DFT results

* ordered Mg$_{0.2}$Hg$_{0.8}$S in I$\bar{4}$, +3% strain along [110], no Poisson relaxation: DFT (r2SCAN) E(ε) − E(0) 5.463 meV per atom, uniaxial tensile stress (negative in compression) 2.347 GPa